First-principles data

* AuSb [P21/m]: DFT-PBEsol lowest optical phonon at the zone centre (negative if imaginary) 41.36 cm⁻¹
* intermetallic ZrPd2Zn [I4/mmm, tetragonal]: DFT-HSE06 lowest optical phonon at the zone centre (negative if imaginary) 122.3 cm⁻¹
* intermetallic ScYPt2 [P4/mmm, tetragonal]: PET-MAD-S 1.6 (machine-learned potential) lowest optical phonon at the zone centre (negative if imaginary) 65.84 cm⁻¹
* intermetallic MnAu2Ga [Fm-3m, cubic], +2.4% uniaxial strain along [110], other dimensions held: DFT-HSE06 lowest optical phonon at the zone centre (negative if imaginary) 63.18 cm⁻¹
* In3Ga2N4As [R3m, rhombohedral]: DFT-PBEsol lowest optical phonon at the zone centre (negative if imaginary) 41.74 cm⁻¹
* intermetallic PtPb2 [Fm-3m, cubic], on the lattice of PtIn2: LDA+SOC lowest optical phonon at the zone centre (negative if imaginary) 134.7 cm⁻¹
* TiRh2In [Fm-3m]: DFT-HSE06 lowest optical phonon at the zone centre (negative if imaginary) 145.6 cm⁻¹
* tantalum ruthenium nitride (Ta3RuN4) [P-6m2, hexagonal]: PET-MAD-S 1.6 (machine-learned potential) lowest optical phonon at the zone centre (negative if imaginary) -256.1 cm⁻¹